Computed values

CuHg2AlTe4 (space group Pmn21) was studied in EV93, where its photon energy at which the absorption coefficient reaches 10 μm⁻¹ equals 1.771 eV, its optical reflectance for 589 nm light equals 39.23 %, its n(589 nm) equals 3.881, its extinction coefficient at 589 nm equals 1.312, its n(193 nm) equals 1.492 and its extinction coefficient at 193 nm equals 2.068. V2Pd (space group Cmmm) was studied in PET-OMAD-S (machine-learned potential), where its volume per atom equals 13.5 Å³/atom. Pb2RuTaO6 (space group P4/mmm) (at p = 15 GPa) was studied in DFT (LDA) (remark: doubtful: the smearing may have much effect on the result), where its net magnetic moment μ equals 0.00 μ_B/atom. Pb3Te2Br2 (space group C2/m) (+1.5% biaxial strain in the (001) plane) was studied in PET-MAD-S 1.6 (machine-learned potential), where its volume per atom equals 39.7 Å³/atom. Within BEEF-vdW, BiSbOS2 (space group P4/nmm) is found to have a formation energy from the elements of -0.70 eV per atom. Within r2SCAN+D3(BJ), C26H16 (space group P-1) (at 2 GPa) (remark: without LO-TO splitting) is found to have a highest-frequency Γ mode without LO–TO splitting of 3213 1/cm. TiSn3S6Se2 (space group C2) was studied in DFT (LDA) (remark: doubtful: the gap is so narrow that the bands may be crossed or inverted), where its calculated band gap equals 0.12 eV. Within DFT (r2SCAN), Cu2InGa4 (space group C2/m) is found to have a shortest Ga–neighbor distance in the first coordination shell of 2.481 Å and a distance from Ga to its farthest first-shell neighbor of 3.106 Å. Within vdW-DF3-opt2, SO2 (space group Fm-3m) is found to have a relative energy E_rel (reference: Aea2 structure) of 1397 meV atom⁻¹. CoCu5Pd3 (space group Imm2) (at p = 5 GPa) was studied in DFT (LDA), where its N(E) within ~0.2 eV of EF equals 0.941 states/eV per atom, its spin polarisation in the vicinity of the Fermi level equals -66.22 % and its largest local spin magnetic moment μ_spin equals 1.677 Bohr magnetons. CsRbCaFeH6 (space group P3m1) was studied in rSCAN (remark: doubtful), where its directionally averaged hole effective mass (harmonic mean) equals 6.889 mₑ. Within DFT (r2SCAN), ZrPd5Ga (space group P4/mmm) (+1% uniaxial strain along [001]) is found to have a volume per atom of 16.1 Å³/atom.